Crystal  Space group  Method  Result
C14H12Ag2N2O4  #15  r2SCAN+rVV10  hole mass (at 14° from the normal to the ab plane) 1.5 m_e; hole mass (along b) 37 m_e; hole mass (at 14° from a) 40 m_e
CuMg30MnO32  #123  r2SCAN+U  hole mass (in the ab plane) 8.9 m_e
Hg3Sb2Br2  #2  r2SCAN+rVV10  hole mass (at 17° from b) 0.069 m_e; hole mass (at 20° from the normal to the bc plane) 0.35 m_e; hole mass (normal to the ab plane) 12 m_e
AuSbO4  Cmmm  r2SCAN+rVV10  hole mass (along a) 1.4 m_e; hole mass (along c) 1.5 m_e; hole mass (along b) 1.9 m_e
Rb2LiAg3F12  #148  r2SCAN  hole mass (in the ab plane) 3.9 m_e; hole mass (along c) 15 m_e
PbPtCl6 (lead hexachloroplatinate)  #166  r2SCAN+rVV10  hole mass (in the ab plane) 15 m_e; hole mass (along c) 1.2 m_e
NiS2  R-3m  r2SCAN+rVV10  hole mass (in the ab plane) 0.71 m_e; hole mass (along c) 0.46 m_e
AcBrClF  R3m  r2SCAN+rVV10  hole mass (in the ab plane) 2.7 m_e; hole mass (along c) 0.64 m_e